Task: estimate the r²SCAN ΔSCF on r²SCAN+rVV10 geometries result for an S atom (in F2S, which has no bond to the surface; bonded to 2 F; accepting an H bond from O) of reacted SF4 (split into F2S (with no bond to the surface) and 2 × F (on Si)) on Si(100)-2×1 surface saturated with H–Si–Si–OH dimers, all oriented the same way within a row (0.85 nm⁻² coverage) (remark: not checked against measurements; the surface is metastable, as it has a lower form; other products may be lower).
Answer: S 2p3/2 binding-energy shift excluding final-state relaxation, relative to S coordinated to 4 F in gaseous SF4 -3.69 eV